Simulation summary

## Si, substitutional Sb neighboring an interstitial O atom (Sb_Si–O_i), charge +1, atom: O with 2 Si at 1.60 to 1.62 Å, part of the defect
PBEsol ΔSCF on r2SCAN geometries results
remark: such values missed their lab check; one k-point can split like atoms by about 0.3 eV
O 1s core-level shift with respect to the oxygen interstitial in the 0 charge state: 0.42 eV

## non-crystalline InGaZnO4 formed by cooling at 3 kelvin per picosecond, O atom (neighbours Ga at 1.94 Å (which has 5 O), Zn at 2.00 Å (4 O), Zn at 2.00 Å (4 O), Ga at 2.05 Å (4 O); 2.39 Å from the defect) at interstitial H (charge -1; as H on metal; nearest metals Ga at 1.7 Å, Zn at 1.9 Å, Ga at 2.4 Å, Ga at 2.6 Å and Ga at 3.2 Å)
r2SCAN ΔSCF results
remark: not checked against measurements; a learned potential made the glass; usually not the lowest form at this charge; without the cell's charged background, about 0.2 eV higher per unit of positive charge
O 1s core-level binding energy shift relative to the O average in the defect-free film: -0.26 eV